Simulation summary

Calculations on ZrRu4Ga3 in P4/mmm with LDA (VWN) yield a theoretical electronic band gap of 0.0 eV.